DFT results

* AmRbS2 (R-3m): HSE computed band gap 1.4 eV
* C16H14Cu2I2N4S2 (P21/c): HSE computed band gap 2.5 eV
* Ni2Ca5Sb (I4/mcm): r²SCAN computed band gap 0.0 eV
* Hg2H2F7 (P-1): r2SCAN+rVV10 computed band gap 0.0 eV
* K3WN3 (Cmcm): HSE computed band gap 2.5 eV
* Sn2Ru2La2N (C2/m): r²SCAN computed band gap 0.0 eV
* Sr2YRhO6 (P21/c): HSE computed band gap 0.9 eV
* CsTlCl2 (R-3m): HSE computed band gap 4.4 eV